Simulation summary

We ran DD-PBE0 on N on O's site in amorphous InGaZnO4 (at an O site originally bonded to Ga at 1.92 Å, Zn at 2.00 Å, Ga at 2.11 Å, In at 2.25 Å) (remark: a learned potential made the glass; not checked against measurements, and a related check on crystals missed; a single hole may be bound too weakly; one site in one model; includes a lasting rearrangement of the glass) and found that its charge-state transition level (-/0) under the CBM is 1.74 eV and its charge-state transition level (-/0) referenced to the VBM is 1.62 eV.